Calculated properties

hydroxylated m-HfO2(-111) with 2.3 terminal OH, 2.3 bridging OH and 2.3 H2O per nm², Si atom (in C4H12NSi; bonded to 2 H and N, and to O of the surface) of the adsorbed product of the step O-H* + SiH2(NEt2)2 → O-SiH2(NEt2)* + HNEt2, coverage 0.76 per nm²
functional: r²SCAN ΔSCF on r²SCAN+rVV10 geometries
remark: not checked against measurements; the product may have lower forms
Si 2p3/2 core-level shift (CLS) vs. gas-phase BDEAS Si bonded to 2 H and 2 N: -0.23 eV
initial-state part of the Si 2p3/2 shift (relative to Si bonded to 2 H and 2 N in gaseous SiH2(NEt2)2): 0.68 eV
final-state (screening) part of the Si 2p3/2 shift (relative to Si bonded to 2 H and 2 N in gaseous SiH2(NEt2)2): -0.91 eV

fluorinated bixbyite-type In2O3(111) with 3.4 F atoms/nm² in bridge sites, Si atom (in C3H9Si; bonded to 3 C, and to F of the surface) of reacted SiMe3Cl (split into C3H9FSi (with F from the slab, with no bond to the surface) and Cl (on In)), coverage 0.56 per nm²
functional: HSE06 ΔSCF on r²SCAN+rVV10 geometries
remark: not checked against measurements; other products may be lower
Si 2p3/2 binding energy shift relative to Si bonded to 3 C and one Cl in gas-phase SiMe3Cl: 0.29 eV